## monoclinic O<sub>2</sub>Zr, Al<sub>Zr</sub>–N<sub>O</sub> complex, charge +1, spin 1/2, on the O site with 3 Zr at a mean 2.09 Å, about C1 symmetry, nucleus: O with 3 Zr at 2.03 to 2.19 Å, 2.84 Å from the atom with the most spin
DD-PBE0 on HSE06 geometries results
remark: this charge is never the stable one
¹⁷O hyperfine coupling (A<sub>xx</sub> + A<sub>yy</sub> + A<sub>zz</sub>)/3: -6.15 MHz
A<sub>dip</sub>(¹⁷O) (A∥ = A<sub>iso</sub> + 2A_dip): -3.19 MHz
oxygen-17 quadrupole coupling constant (QCC): 0.76 MHz
spin density integrated over the atom's Voronoi cell: 0.018 electrons

## baddeleyite-type HfO<sub>2</sub>, Si<sub>Hf</sub>–Sn<sub>Hf</sub> complex, charge -1, spin 1/2, about C1 symmetry, nucleus: O with 1 Si at 1.67 Å and 2 Hf at 2.35 to 2.45 Å, 2.86 Å from the atom with the most spin
r2SCAN on HSE06 geometries results
remark: this charge is never the stable one; in a test radical the isotropic part was over 25% off the all-electron value
¹⁷O hyperfine coupling (A<sub>xx</sub> + A<sub>yy</sub> + A<sub>zz</sub>)/3: -57.2 MHz
A<sub>dip</sub>(¹⁷O) (A∥ = A<sub>iso</sub> + 2A_dip): -4.74 MHz

## theta-Al<sub>2</sub>O<sub>3</sub>, N<sub>O</sub>–N<sub>O</sub> complex, charge -1, spin 1/2, on the O site with 3 Al at a mean 1.79 Å and the O site with 3 Al at a mean 1.79 Å, about C2h symmetry, nucleus: O with 3 Al at 1.74 to 1.87 Å, 2.94 Å from the atom with the most spin, mean of 4 alike
DD-PBE0 on HSE06 geometries results
remark: this charge is never the stable one
¹⁷O hyperfine coupling (A<sub>xx</sub> + A<sub>yy</sub> + A<sub>zz</sub>)/3: 0.88 MHz
A<sub>dip</sub>(¹⁷O) (A∥ = A<sub>iso</sub> + 2A_dip): -0.13 MHz
oxygen-17 quadrupole coupling constant (QCC): 3.92 MHz
spin density integrated over the atom's Voronoi cell: -0.001 electrons

## ordered Hf<sub>0.5</sub>Zr<sub>0.5</sub>O<sub>2</sub> (space group Pc), Mg<sub>Hf</sub>–V<sub>O</sub> complex, polar orthorhombic phase, Hf and Zr in alternate (001) planes, charge -1, spin 1/2, on the O site with 2 Hf and 1 Zr at a mean 2.11 Å, about C1 symmetry, nucleus: O with 2 Hf at 2.12 to 2.24 Å and 2 Zr at 2.15 to 2.23 Å, 2.23 Å from the atom with the most spin
r2SCAN on HSE06 geometries results
remark: in a test radical the isotropic part was over 25% off the all-electron value
¹⁷O hyperfine coupling (A<sub>xx</sub> + A<sub>yy</sub> + A<sub>zz</sub>)/3: -11.8 MHz
A<sub>dip</sub>(¹⁷O) (A∥ = A<sub>iso</sub> + 2A_dip): -1.34 MHz

## hafnon (HfO<sub>4</sub>Si), B<sub>Si</sub>–B<sub>Si</sub> complex, charge -1, spin 1/2, about C1 symmetry, nucleus: O with 1 B at 1.45 Å and 2 Hf at 2.13 to 2.23 Å, 2.51 Å from the atom with the most spin
DD-PBE0 on HSE06 geometries results
remark: this charge is never the stable one
¹⁷O hyperfine coupling (A<sub>xx</sub> + A<sub>yy</sub> + A<sub>zz</sub>)/3: -3.04 MHz
A<sub>dip</sub>(¹⁷O) (A∥ = A<sub>iso</sub> + 2A_dip): -6.00 MHz
oxygen-17 quadrupole coupling constant (QCC): -4.07 MHz
spin density integrated over the atom's Voronoi cell: 0.032 electrons